Simulation summary

VASP (HSE06, coarse mesh) predicts that GaIn3Sb4 at −0.8% strain has a band-to-band radiative recombination coefficient B of 0.554 10⁻¹⁰ cm³/s, a direct hole Auger coefficient Cp (log10) of -26.32 cm⁶/s and an intervalley separation from Γ to the lowest X or L valley of 0.238 eV.

r²SCAN+rVV10 gives Sr2TiGeO6 (No. 225) a formation enthalpy of -3.06 eV per atom.

VASP (PBEsol with hybrid band edges) gives CuBr with 10^16 zinc dopant atoms per cubic centimetre, synthesized at 350 °C with the anion share set to 0.69 a log10 of the p-type carrier density in 1/cm³ of 16.04 and an acceptor energy level of 0.238 eV.

DFT-r2SCAN gives Cs5GdO4 (No. 82) (remark: the magnetic order is undecided) a total magnetic moment per atom of 0.70 μ_B/atom.

r²SCAN+rVV10 gives Hf2Se (No. 164) a total magnetic moment per atom of 0.00 μ_B/atom.

DFT-r2SCAN predicts that CsPt2Au (P63/mmc) has a formation enthalpy of -0.22 eV per atom.

DFT-r2SCAN predicts that the (001) face of SrIrGa (No. 129) has a work function Φ of 2.30 eV.

r²SCAN+rVV10 predicts that Li3Pd8Pb5 (No. 221) has a ρ of 11.33 g/cm³, an energy relative to competing phases of 54 meV atom⁻¹, a cohesive energy per atom of 3.83 eV per atom and a total density of states (TDOS) at E_F of 0.40 per eV per atom.

BEEF-vdW gives BiZr2F11 (No. 32) a total magnetic moment per atom of 0.00 μ_B/atom.

DFT-r2SCAN gives the (112) face of LaPt2Sn2 (No. 129) a work function Φ of 3.97 eV.

DFT-r2SCAN predicts that alphaII-VO(PO4) has a computed bandgap energy of 2.30 eV.

r²SCAN+rVV10 gives KLi5O3 (No. 129) a formation enthalpy of -1.85 eV per atom.

vdW-DF-cx predicts that BaHCl (P4/nmm) has a computed bandgap energy of 3.22 eV.

In the lab, BeSiN2 (wurtzite, P63mc) shows a density of 3.24 g/cm³ (X-ray density). DFT-r2SCAN predicts that chalcopyrite BeSiN2 has a ρ of 3.25 g/cm³, an energy relative to competing phases of -141 meV atom⁻¹ and a cohesive energy per atom of 5.91 eV per atom.

In the lab, BeTe (F-43m) shows a band gap of 2.8 eV. DFT-HSE06 predicts that wurtzite BeTe (P63mc) has a computed bandgap energy of 2.90 eV.

VASP (PBEsol with hybrid band edges) predicts that WS2 with 10^20.7 niobium dopant atoms per cubic centimetre, synthesized at 900 °C with the anion share set to 0.8 (remark: an upper limit) has a log10 of the number of compensating elementary charges per cm³ of 12.

DFT-r2SCAN gives Na2BiF5 (No. 38) a total magnetic moment per atom of 0.00 μ_B/atom.

DFT-r2SCAN gives Mg(HSeO3)2 (P21/c) a ρ of 3.51 g/cm³, an energy relative to competing phases of -2 meV atom⁻¹ and a cohesive energy per atom of 3.91 eV per atom.

r²SCAN+rVV10 gives LiTl2AlF6 (No. 225) a self-trapping energy E_ST of a hole of 1.08 eV, a STH level depth of 2.53 eV and a hole polaron hopping barrier of 0.44 eV.

VASP (PBEsol with hybrid band edges) predicts that co-doped GeSi alloy (Si fraction: 42%, Ga doping: 10^20.2/cm³, Sn doping: 10^20/cm³, growth conditions: 900 °C and 10^0 bar hydrogen) has a log10 of the p-type carrier density in 1/cm³ of 20.20, an acceptor energy level of 0.0228 eV, a solid solubility as log10(atoms/cm³) of 20.33 and a supersaturation (μ − μ_sat) of -0.0729 eV.

Our DFT code (PBEsol) gives Si: silicon with 2 C, 1 N and 1 H added, and 1 Si removed, structure 0039e0 a net change in energy since the start of -3.94 eV.

the study of a defect in HSE06 (on r²SCAN+rVV10's structures) predicts that a P atom occupying a S lattice site in ZnBeS2 (No. 122) has an E_C − E_D (HSE06) of 3.19 eV, a HSE06 defect acceptor level above the VBM of 1.17 eV and a HSE06 ionization energy of the deepest defect level, measured from the nearer band edge of 1.17 eV.

VASP (PBE, half hole) predicts that the HO–Si(O)–S–Si(O)(O)–NH2 dimer on a +2% strained surface has an O 1s core-level shift of -0.35 eV and a Si 2p chemical shift for the right-hand atom of 2.63 eV.

DFT-r2SCAN gives the (331) surface of ThIr2 (Fd-3m) a surface energy per unit area of 1.84 J m⁻².